At the r²SCAN shifted to the HSE06 gap level, monoclinic strontium neptunium nitride SrNpN3 (C2/m) shows a refractive index at 589 nm for light polarized at 12° to a of 3.18, an index of refraction at 589 nm for light polarized 22° from the c-axis of 3.38 and a refractive index for 589 nm light polarised parallel to the b-axis of 3.42. At the r²SCAN shifted to the HSE06 gap level, tetragonal rhodium tantalum oxide RhTaO4 (I41md) shows a refractive index at 589 nm (E ⊥ c) of 2.63 and a refractive index for 589 nm light polarised parallel to the c-axis of 2.70. At the r²SCAN shifted to the HSE06 gap with spin–orbit coupling level, Tl2BiAuBr6 (P1) shows a refractive index at 589 nm in a direction 55° from the b axis of 2.41, an index of refraction at 589 nm for light polarized 26° from the c-axis of 2.48 and a refractive index at 589 nm nearly normal to the bc plane of 2.57. According to r²SCAN+rVV10 shifted to the HSE06 gap, triclinic C10H5BrF6O3S (P-1) has a refractive index at 589 nm in a direction 28° from the b axis of 1.55, a refractive index at 589 nm for light polarized at 45° to a of 1.80 and an index of refraction at 589 nm for light polarized 45° from the c-axis of 1.87. According to r²SCAN shifted to the HSE06 gap, monoclinic holmium iridium fluoride HoIrF7 (P21) has a refractive index at 589 nm nearly normal to the bc plane of 1.82, a refractive index for 589 nm light polarised parallel to the b-axis of 1.85 and an index of refraction at 589 nm for light polarized 6° from the c-axis of 2.05. At the r²SCAN shifted to the HSE06 gap level, tetragonal strontium aluminum tantalate (P4/mmm) shows a refractive index at 589 nm (E ⊥ c) of 2.01 and a refractive index for 589 nm light polarised parallel to the c-axis of 2.08. According to r²SCAN+U shifted to the HSE06 gap, trigonal lithium thallium uranium bromide LiTlUBr6 (P-31c) has a refractive index at 589 nm (E ⊥ c) of 1.91 and a refractive index for 589 nm light polarised parallel to the c-axis of 1.92. At the r²SCAN shifted to the HSE06 gap level, monoclinic yttrium copper tungsten oxide YCuW2O8 (P2/c) shows a refractive index for 589 nm light polarised parallel to the b-axis of 2.42, a refractive index at 589 nm for light polarized at 36° to a of 2.71 and an index of refraction at 589 nm for light polarized 13° from the c-axis of 2.96. At the r²SCAN+U shifted to the HSE06 gap level, triclinic Na2FeGeCl6 (P1) shows a refractive index at 589 nm in a direction 27° from the b axis of 1.95, an index of refraction at 589 nm for light polarized 56° from the c-axis of 1.96 and a refractive index at 589 nm for light polarized at 23° to a of 1.97. At the r²SCAN+rVV10 shifted to the HSE06 gap level, monoclinic K4(Se2)(SeH)2 (C2/m) shows a refractive index for 589 nm light polarised parallel to the b-axis of 1.86, a refractive index at 589 nm for light polarized at 39° to a of 1.89 and an index of refraction at 589 nm for light polarized 18° from the c-axis of 2.05. At the r²SCAN shifted to the HSE06 gap level, tetragonal CaAgSF (P4/nmm) shows a refractive index at 589 nm (E ⊥ c) of 2.43 and a refractive index for 589 nm light polarised parallel to the c-axis of 2.40. At the r²SCAN shifted to the HSE06 gap level, monoclinic scandium indium sulfide ScIn3S6 (P21/m) shows an index of refraction at 589 nm for light polarized 41° from the c-axis of 3.01, a refractive index for 589 nm light polarised parallel to the b-axis of 3.17 and a refractive index at 589 nm for light polarized at 19° to a of 3.25. At the r²SCAN+rVV10 shifted to the HSE06 gap level, CsMg2In2Cl7 (R32) shows a refractive index at 589 nm (E ⊥ c) of 1.75 and a refractive index for 589 nm light polarised parallel to the c-axis of 1.74. At the r²SCAN shifted to the HSE06 gap level, RbScO2 (R-3m) shows a refractive index at 589 nm (E ⊥ c) of 1.95 and a refractive index for 589 nm light polarised parallel to the c-axis of 1.86. According to r²SCAN+rVV10 shifted to the HSE06 gap, triclinic C13H10CdFNO5 (P-1) has an index of refraction at 589 nm for light polarized 41° from the c-axis of 1.52, a refractive index at 589 nm for light polarized at 15° to a of 1.90 and a refractive index at 589 nm in a direction 49° from the b axis of 1.91. According to r²SCAN+rVV10 shifted to the HSE06 gap, NaTlCaBr4 (Imma) has a refractive index for 589 nm light polarised parallel to the a-axis of 1.91, a refractive index for 589 nm light polarised parallel to the b-axis of 1.89 and a refractive index for 589 nm light polarised parallel to the c-axis of 1.89. At the r²SCAN+rVV10 shifted to the HSE06 gap level, orthorhombic thallium iodide (Cmcm) shows a refractive index for 589 nm light polarised parallel to the a-axis of 2.72, a refractive index for 589 nm light polarised parallel to the b-axis of 2.78 and a refractive index for 589 nm light polarised parallel to the c-axis of 2.87. Measurements on it find a refractive index of 2.78 (at 589 nm, 298 K) and a refractive index of 2.78 (at 550 nm). According to r²SCAN shifted to the HSE06 gap, triclinic copper sulfate (P-1) has a refractive index at 589 nm for light polarized at 28° to a of 1.69, a refractive index at 589 nm in a direction 50° from the b axis of 1.70 and an index of refraction at 589 nm for light polarized 36° from the c-axis of 1.87. According to r²SCAN+U shifted to the HSE06 gap, ZnVF5 (C2/c) has a refractive index for 589 nm light polarised parallel to the c-axis of 1.49, a refractive index for 589 nm light polarised parallel to the b-axis of 1.56 and a RI (589 nm, ⊥ bc plane) of 1.57. At the r²SCAN shifted to the HSE06 gap level, rhombohedral Li5H4F (R-3m) shows a refractive index at 589 nm (E ⊥ c) of 1.84 and a refractive index for 589 nm light polarised parallel to the c-axis of 1.81. According to r²SCAN+rVV10 shifted to the HSE06 gap, monoclinic mercury indium aluminum chloride Hg2InAlCl4 (Cm) has a refractive index for 589 nm light polarised parallel to the a-axis of 2.26, a refractive index at 589 nm normal to the ab plane of 2.17 and a refractive index for 589 nm light polarised parallel to the b-axis of 2.76. According to r²SCAN shifted to the HSE06 gap, orthorhombic barium thorium fluoride Ba3ThF10 (Cmcm) has a refractive index for 589 nm light polarised parallel to the a-axis of 1.55, a refractive index for 589 nm light polarised parallel to the b-axis of 1.54 and a refractive index for 589 nm light polarised parallel to the c-axis of 1.56. According to r²SCAN shifted to the HSE06 gap, KCoMnS3 (P21/m) has an index of refraction at 589 nm for light polarized 49° from the c-axis of 1.87, a refractive index at 589 nm for light polarized at 33° to a of 2.35 and a refractive index for 589 nm light polarised parallel to the b-axis of 3.91. According to r²SCAN+U+rVV10 shifted to the HSE06 gap, tetragonal francium manganese chloride Fr2MnCl5 (I4mm) has a refractive index at 589 nm (E ⊥ c) of 1.98 and a refractive index for 589 nm light polarised parallel to the c-axis of 1.77.